Simulation summary

1. monoclinic GaAlNSb (#8): PBE+D3(BJ) electronic density of states near the Fermi level (within about 0.2 eV) 0.192 states/eV per atom